ordered PtS$_{0.75}$Se$_{0.75}$Te$_{0.5}$ in No. 1, Sb$_{Te}$ defect (site 1 of 2), 1 in 4
functional: r2SCAN+D3(BJ)+SOC
electronic DOS in a window of about ±0.4 eV centered on the Fermi energy: 0.285 states/eV per atom

CaTiIr2Ge in I-4m2, neutral Ir vacancy, 25-atom cell
functional: optB88-vdW
electronic DOS in a window of about ±0.4 eV centered on the Fermi energy: 0.731 states/eV per atom

PdPtFe$_{6}$ in No. 123
functional: DFT (PBEsol)
electronic DOS in a window of about ±0.4 eV centered on the Fermi energy: 1.219 states/eV per atom
spin polarization near E$_{F}$: -34.35 %
largest on-site spin moment: 2.695 Bohr magnetons

La4Sn3 in I-43d, neutral C interstitial, 28-atom cell
functional: HSE06 hybrid DFT
remark: doubtful: the average over energy may be far from the value at the Fermi level itself, and can even change the other way
electronic DOS in a window of about ±0.4 eV centered on the Fermi energy: 0.349 states/eV per atom

Co$_{4}$TaNb$_{2}$TiSi$_{4}$ in No. 25
functional: DFT (PBEsol)
electronic DOS in a window of about ±0.4 eV centered on the Fermi energy: 0.892 states/eV per atom

In$_{2}$AgAu$_{8}$ in No. 71, Ag$_{i}$[0] defect, 33-atom cell
functional: EV93
electronic DOS in a window of about ±0.4 eV centered on the Fermi energy: 0.308 states/eV per atom

InCoF6 in R-3, neutral In interstitial, 32-atom cell
functional: DFT (PBEsol)
electronic DOS in a window of about ±0.4 eV centered on the Fermi energy: 0.372 states/eV per atom
spin polarization near E$_{F}$: -99.93 %
cell spin magnetic moment: 13 Bohr magnetons
largest on-site spin moment: 2.864 Bohr magnetons

Hf$_{5}$Si$_{3}$ in No. 193
functional: r2SCAN+rVV10
electronic DOS in a window of about ±0.4 eV centered on the Fermi energy: 0.447 states/eV per atom

Sn$_{4}$Pd$_{2}$Sb in No. 166, Co$_{Pd}$ defect, 1 in 8
functional: r2SCAN meta-GGA
electronic DOS in a window of about ±0.4 eV centered on the Fermi energy: 0.484 states/eV per atom

Sc4AgZnGa2 in R-3m, Ta substituting for Sc (8-fold site), 1 in 16
functional: HSE06 hybrid DFT
electronic DOS in a window of about ±0.4 eV centered on the Fermi energy: 0.464 states/eV per atom

AgAuBaGe$_{2}$ in No. 119, V$_{Ge}$[0] defect, 25-atom cell
functional: DFT (PBEsol)
electronic DOS in a window of about ±0.4 eV centered on the Fermi energy: 0.381 states/eV per atom

La$_{4}$CaTe$_{5}$ in No. 87
functional: HSE06 hybrid DFT
electronic DOS in a window of about ±0.4 eV centered on the Fermi energy: 0.462 states/eV per atom

CoIr$_{3}$ in No. 187
functional: DFT (PBEsol)
electronic DOS in a window of about ±0.4 eV centered on the Fermi energy: 1.150 states/eV per atom
spin polarization near E$_{F}$: 1.30 %
largest on-site spin moment: 1.653 Bohr magnetons

TiAl7 in P2/m
functional: v2-sregTM
electronic DOS in a window of about ±0.4 eV centered on the Fermi energy: 0.477 states/eV per atom

TaTi$_{3}$CrC$_{5}$ in No. 160, Nb$_{Ti}$ defect (site 3 of 3), 1 in 12
functional: r2SCAN+rVV10
electronic DOS in a window of about ±0.4 eV centered on the Fermi energy: 0.280 states/eV per atom
spin polarization near E$_{F}$: 34.82 %
cell spin magnetic moment: 9.432 Bohr magnetons
largest on-site spin moment: 2.195 Bohr magnetons

Nb$_{4}$Ba$_{5}$LiO$_{15}$ in No. 166, Nb$_{i}$[0] defect, 25-atom cell
functional: DFT (PBEsol)
electronic DOS in a window of about ±0.4 eV centered on the Fermi energy: 0.271 states/eV per atom

MoTiCN in No. 186, S$_{N}$ defect, 1 in 8
functional: HSE06 hybrid DFT
electronic DOS in a window of about ±0.4 eV centered on the Fermi energy: 0.220 states/eV per atom
spin polarization near E$_{F}$: 11.12 %
cell spin magnetic moment: 9.253 Bohr magnetons
largest on-site spin moment: 0.566 Bohr magnetons

MoP$_{2}$ in No. 36, Cr$_{Mo}$ defect, 1 in 12
functional: HSE06 hybrid DFT
electronic DOS in a window of about ±0.4 eV centered on the Fermi energy: 0.121 states/eV per atom

VW5N6 in P-6m2
functional: rMS-RPBEl
electronic DOS in a window of about ±0.4 eV centered on the Fermi energy: 0.484 states/eV per atom

VTi$_{7}$C$_{4}$ in No. 160
functional: r2SCAN meta-GGA
electronic DOS in a window of about ±0.4 eV centered on the Fermi energy: 0.599 states/eV per atom

Bi$_{3}$Se$_{4}$ in No. 166, Ti$_{Bi}$ defect (site 1 of 2), 1 in 12
functional: rVV10
electronic DOS in a window of about ±0.4 eV centered on the Fermi energy: 0.545 states/eV per atom
spin polarization near E$_{F}$: 20.78 %
cell spin magnetic moment: 1.466 Bohr magnetons
largest on-site spin moment: 1.093 Bohr magnetons

Co$_{2}$HfSc in No. 123
functional: DFT (PBEsol)
electronic DOS in a window of about ±0.4 eV centered on the Fermi energy: 0.685 states/eV per atom
spin polarization near E$_{F}$: 7.78 %
largest on-site spin moment: 0.646 Bohr magnetons

Rh$_{6}$YSi$_{4}$ in No. 187, Pt$_{Rh}$ defect (4-fold site), 1 in 18
functional: HSE06 hybrid DFT
electronic DOS in a window of about ±0.4 eV centered on the Fermi energy: 0.257 states/eV per atom

PdWSi in No. 62
functional: AM05
electronic DOS in a window of about ±0.4 eV centered on the Fermi energy: 0.594 states/eV per atom

PdCoSr$_{2}$N in No. 123
functional: mBEEF
electronic DOS in a window of about ±0.4 eV centered on the Fermi energy: 0.429 states/eV per atom

CuAgNi$_{6}$ in No. 2
functional: r2SCAN meta-GGA
electronic DOS in a window of about ±0.4 eV centered on the Fermi energy: 0.998 states/eV per atom
spin polarization near E$_{F}$: -68.54 %
largest on-site spin moment: 0.743 Bohr magnetons

BaAuZn2Ge in I4mm, In substituting for Au, 1 in 5
functional: r2SCAN meta-GGA
electronic DOS in a window of about ±0.4 eV centered on the Fermi energy: 0.346 states/eV per atom

La2Zn2Al3 in P21/m, neutral Zn vacancy, 28-atom cell
functional: DFT (PBEsol)
electronic DOS in a window of about ±0.4 eV centered on the Fermi energy: 0.703 states/eV per atom

Al$_{5}$Co$_{6}$Ti in No. 65, V$_{Al}$[0] defect (site 2 of 3), 36-atom cell
functional: DFT (PBEsol)
electronic DOS in a window of about ±0.4 eV centered on the Fermi energy: 0.489 states/eV per atom

Au$_{6}$NiMg in No. 123
functional: HSE06 hybrid DFT
electronic DOS in a window of about ±0.4 eV centered on the Fermi energy: 0.288 states/eV per atom

Mo$_{2}$WZrS$_{8}$ in No. 187, Cr$_{Mo}$ defect, 1 in 6
functional: HSE06 hybrid DFT
electronic DOS in a window of about ±0.4 eV centered on the Fermi energy: 0.104 states/eV per atom

Ni$_{2}$PdCo in No. 119
functional: DFT (PBEsol)
electronic DOS in a window of about ±0.4 eV centered on the Fermi energy: 1.315 states/eV per atom
spin polarization near E$_{F}$: -63.41 %
largest on-site spin moment: 1.834 Bohr magnetons